Simulation summary

Q: What does r2SCAN+rVV10 give for the band of the rock of CH3 bonded to N (the highest in wavenumber of 3 such; 3 modes per cell) at the reacting site after the step N-H* + Hf(NMe2)4 → N-Hf(NMe2)3* + HNMe2 on β-Si3N4(0001) with 6.0 NH2 and 6.0 NH per nm² (1.5 nm² cell) (remark: such values missed their lab check in r2SCAN+rVV10; the product may have lower forms)?
A: The harmonic wavenumber of the band's lowest mode is 1251 cm-1, the harmonic wavenumber of the band's highest mode is 1267 cm-1, the harmonic wavenumber (as seen by a field normal to the surface) is 1265 cm-1 and the harmonic wavenumber (as seen by a field parallel to the surface) is 1258 cm-1.

Task: estimate the r2SCAN+rVV10 result for the band of the rock of CH3 bonded to N (the 2nd highest in wavenumber of 4 such; 2 modes per cell) at the reacting site before the step O-H* + O-SiMe2(NMe2)* → (O)2SiMe2* + HNMe2 (earlier: SiMe2(NMe2)2 binds at O-H and loses NMe2 as HNMe2) on a-SiO2 with 4.1 surface OH sites per nm² (1.5 nm² cell) (remark: such values missed their lab check in r2SCAN+rVV10; one small patch, and a learned potential made the glass).
Answer: harmonic wavenumber of the band's lowest mode 1167 cm-1, harmonic wavenumber of the band's highest mode 1178 cm-1, harmonic wavenumber (as seen by a field normal to the surface) 1168 cm-1 and harmonic wavenumber (as seen by a field parallel to the surface) 1175 cm-1

Q: What does r2SCAN+rVV10 give for the band of the bend of SiH bonded to three Si (2 modes per cell) at the reacting site after the step SiH3* → SiH* + H2(g) (at two bonded surface atoms (Si-SiH3 and Si-H)) on otherwise H-passivated (110) surface of Si (1.3 nm² cell) (remark: the product may have lower forms)?
A: The harmonic wavenumber of the band's lowest mode is 618 cm-1 and the harmonic wavenumber of the band's highest mode is 638 cm-1.